Formula & Space group & Case & Method & Remark & Result \\
\hline
α-quartz SiO2(10-10) with 7.6 vicinal silanols per nm² & - & reaction O-H* + SiMe3(NMe2) → O-SiMe3* + HNMe2 (first ligand exchange), 1.31 nm² surface cell & ωB97M-V//r²SCAN+rVV10 & r2SCAN+rVV10 missed its lab check on barriers; a barrierless path may exist; a higher saddle may lie on the way; a lower path may exist; the saddle covers only a later part of the step & activation barrier (from the start of the path) 0.81 eV; transition-state energy (relative to the separated reactants) -0.15 eV \\
the gas-phase reaction Si(OMe)3(SMe) → Si(OMe)3 + SMe & - & - & CCSD(T)//PBE0-D3(BJ) & not checked against measurements & bond dissociation enthalpy at 298 K 389.2 kJ/mol \\
clean Ru(0001) & - & reaction MoCl5 → MoCl4* + Cl* at a full inhibitor layer of bis(dimethylamino)dimethylsilane (bound by SiMe2(NMe2)2 → SiC6H17N2* + ½ H2; 1.9 per nm²), in-plane cell area 1.57 nm², pressure of the gas 10 Pa & transition-state theory on r²SCAN+rVV10 & not checked against measurements; an unconfirmed saddle; the adsorbed precursor is ionized, so this holds only at about one per cell; the inhibitors move aside, over an unknown barrier; with estimated vibrations & log10 of the net rate per site in s⁻¹, ignoring competing reactions (250 °C) 4.1; log10 of the net rate per site in s⁻¹, ignoring competing reactions (400 °C) 4.1; log10 of the net rate per site in s⁻¹, ignoring competing reactions (550 °C) 4.0 \\
cubic cobalt monosilicide & P2$_1$3 & freestanding 0.66 nm (100) film, 12 atomic layers thick, Co/Si termination on both sides, each cut 0.87 Å above the adjacent Co/Si layer, ordered O adsorption on the top side at a coverage of 5.2 atoms/nm² & r2SCAN meta-GGA & magnetic here, unlike the bulk, perhaps spuriously & largest atomic magnetic moment 0.91 μB; lowest atomic magnetic moment (negative if opposed to the largest) -0.04 μB; net sum of the atomic magnetic moments (per 13-atom cell) 2.87 μB \\
amorphous InGaZnO$_4$ containing an O_i defect & - & at a site where it rests at charge 0 as a peroxide ion, with O bonded to Ga at 1.98 Å, Zn at 2.23 Å, In at 2.25 Å, and O bonded to Ga at 1.97 Å, Zn at 2.43 Å & DD-PBE0 & a learned potential made the glass; not checked against measurements, and a related check on crystals missed; a single hole may be bound too weakly; one site in one model & transition level below conduction band (0/-1) 1.62 eV; transition level below conduction band (-1/-2) 1.89 eV; transition level above valence band (0/-1) 1.81 eV; transition level above valence band (-1/-2) 1.54 eV \\
the intermediate in the aqueous cleavage of the Sc-O bond of Sc(OH)2(H2O)-OSc(OH)2(H2O) (a cluster model of Sc2O3) by HCl & - & 3 further explicit waters, etchant at 1 mol/L, its parts already together, a path on which the metal first binds the new group; at this point: with the bond whole and a new group other than water on the metal & ωB97M-V/SMD//B3LYP-D4 & - & Sc-O Wiberg bond order (bond to the leaving group) 0.47; intrinsic atomic orbital charge on the central Sc 1.26 e; intrinsic atomic orbital charge on the leaving O -0.84 e; Sc-Cl Wiberg bond order (new bond) 0.49 \\
cubic copper & Fm$\bar{3}$m & F_Cu-N_i pair, 108-site cell, d$_{pair}$ = 3.46 Å, 1 host neighbor in common, CN(N–Cu) = 6 & PBEsol on rescaled r²SCAN geometries & not checked against measurements & binding energy (positive if they attract) 0.022 eV \\
clean a-HfO$_2$ surface & - & tetrakis(ethylmethylamido)hafnium adsorbed, 1.19 nm² supercell & r²SCAN+rVV10 & crowded by its periodic images; one patch of a glass that a learned potential made; the adsorbed molecule has a nearly broken bond & molecular adsorption energy (negative if bound) -3.70 eV \\
2H-MoS2 (P63/mmc) with As on 1% of the S sites (3.7×10²⁰ cm⁻³) & - & bulk layered crystal, periodic array of neutral dopants, at the undoped r2SCAN+rVV10 lattice, no spin-orbit coupling & r²SCAN on r²SCAN+rVV10 geometries & not checked against measurements & band velocity relative to the undoped band's (corrected for the array's band folding, at the Fermi surface) 0.97; spectral weight kept by the unfolded band (at the Fermi surface) 91 %; share of the band on As (at the Fermi surface) 2.1 %; share of the band on the replaced atom before doping (at the Fermi surface) 0.3 % \\
ligand exchange reaction [Sn(H$_2$O)$_5$]²⁺ + NH$_2$OH → [Sn(NH$_2$OH)(H$_2$O)$_4$]²⁺ + H$_2$O in water & - & ligand, in any protonation state: hydroxylamine & ωB97M-V/SMD//B3LYP-D4 with 12 explicit outer waters & this method missed its lab check; the method's mean absolute error on like measurements is 1.8 log units & log10 of the binding constant at 25 °C -1.2; standard Gibbs energy of reaction at 25 °C 7.1 kJ/mol \\
rutile tin dioxide & - & N$_{O}$, charge +2, spin 1/2, about C1 symmetry, nucleus: O with 3 Sn at 2.07 to 2.09 Å, 2.55 Å from the atom with the most spin & r²SCAN on HSE06 geometries & this charge is never the stable one; in a test radical the isotropic part was over 25% off the all-electron value & isotropic ¹⁷O hyperfine coupling a -7.89 MHz; axial ¹⁷O hyperfine coupling b (A∥ = a + 2b) -10.6 MHz \\
non-crystalline In–Ga–Zn oxide with [In]:[Ga]:[Zn] = 2:1:3 & - & In atom (bonded to 4 O; to 5 O without the defect; 2.53 Å from the defect) at an O vacancy holding two H (charge +2; as one H on metal and a hydroxyl; the missing O was bonded to 1 In and 3 Zn; nearest metals Zn at 1.7 Å, Zn at 2.2 Å, Zn at 2.2 Å, In at 2.5 Å and Zn at 3.0 Å) & r2SCAN meta-GGA & not checked against measurements; a learned potential made the glass; without the cell's charged background, about 0.2 eV higher per unit of positive charge; with the core hole its sign may differ & initial-state In 1s binding-energy shift (relative to its element's mean in the defect-free film) 0.31 eV; initial-state In 1s binding-energy shift (relative to the same atom without the defect) 0.41 eV \\
BOF$_2$ → BF$_2$ + O (gas phase) & - & - & B2GP-PLYP-D3(BJ)//ωB97X-D3(BJ) & not checked against measurements & bond dissociation energy at 0 K 5.61 eV \\
Al(acac)(CH$_3$)$_2$ on the Co(0001) surface & - & acac: acetylacetonate & rev-vdW-DF2 & - & shortest bond from adsorbate C to surface Co 2.00 Å; shortest bond from adsorbate O to surface Co 2.06 Å; Al-C bond length within the adsorbate 1.97 Å; longest C-C bond length within the adsorbate 1.51 Å; longest Al-O bond length within the adsorbate 1.86 Å; longest C-O bond length within the adsorbate 1.41 Å \\
3C-SiC & F-43m & Mo on Si's site, in its lowest form at each charge & HSE06 hybrid DFT & not checked against measurements & lowest principal value of the elastic dipole (positive if it expands the crystal) (charge +1, Fermi level at the valence band top) 7.4 eV; middle principal value of the elastic dipole (positive if it expands the crystal) (charge +1, Fermi level at the valence band top) 7.4 eV; highest principal value of the elastic dipole (positive if it expands the crystal) (charge +1, Fermi level at the valence band top) 10.6 eV \\
a free-standing (100) film of 8 cation layers cut from tetragonal (P42/nmc) ZrO2 & - & indexed on a 3.6 × 3.6 × 5.2 Å cell, with 1 HCl taken up on each face per 37 Å² cell & one-shot HSE06 on r²SCAN+rVV10 orbitals and geometries & not checked against measurements; sensitive to the arrangement of H; the k-mesh can miss a band edge & electron affinity (from the bulk band edge, mean of both faces) 3.12 eV \\
zinc-blende GeSi & - & P$_{Si}$ & r²SCAN with HSE06 band edges & a further charge may be stable; this method missed its lab check & highest stable charge 1 e; lowest stable charge 0.00 e \\
clean Mo(110) & - & triethylaluminium adsorbed on a full inhibitor layer of butanethiol (bound by BuSH → C4H9S* + ½ H2; 5.9 per nm²), less one molecule per cell,, 1.54 nm² supercell & r²SCAN+rVV10 & not checked against measurements & molecular adsorption energy (negative if bound) -0.53 eV \\
AlCpI2 adsorbed on Al/Sc-terminated Al3Sc(111) & - & - & detailed balance with unit sticking on r²SCAN+rVV10//rev-vdW-DF2 & the same calculation in rev-vdW-DF2 missed its lab check on binding energies & log10 of the desorption rate constant in s⁻¹ (200 °C) -7.3; log10 of the desorption rate constant in s⁻¹ (300 °C) -3.1; log10 of the desorption rate constant in s⁻¹ (400 °C) -0.1 \\
bare anatase TiO$_2$(101) & - & etch step *TiCl3 + HCl(g) → *TiCl3-Cl + H (on 1 O) (HCl splitting its H-Cl bond; once the site has reacted with 3 HCl), 1.16 nm² surface cell & rev-vdW-DF2//r²SCAN+rVV10 & not checked against measurements; other bonds change too; the product isn't quite the equation's & reaction energy (from the separated reactants to the product) -0.73 eV \\
a 5-layer stack of BN in Ab Bc Cb Bc Ca stacking & - & sites lettered from the bottom, anions in capitals & r²SCAN+rVV10 & - & lattice constant (fixed at the lone layer's) 2.498 Å \\
inward transport of atomic chlorine at the RuAl (100) facet terminated by aluminum & - & 1.4 Cl atoms/nm², from the lowest-energy site within 2.15 Å below the surface to the lowest-energy site at a depth of 2.15–4.3 Å & r²SCAN+rVV10 on rescaled rev-vdW-DF2 geometries & not checked against measurements; a host atom moved far off its site; the saddle leads to a state with a displaced host atom & overall barrier (without zero-point energy) 1.41 eV \\
Ni(cyclo[C(CHCH3)CHCHCHCH]) adsorbed on Al/Ni-terminated NiAl(110) & - & - & r²SCAN+rVV10//rev-vdW-DF2 & the same calculation in rev-vdW-DF2 missed its lab check & formation energy (against Ni(s), CH4(g) and H2(g)) 7.84 eV \\
Mn at the fcc Ir Σ9 (114)[1$\bar{1}$0] symmetric tilt GB & - & one Ir atom replaced by solute per 1.25 nm² of GB, 0.5 Å from the boundary plane & r2SCAN meta-GGA & this method missed its lab check & segregation energy from a substitutional site in bulk Ir (negative if bound) -0.22 eV \\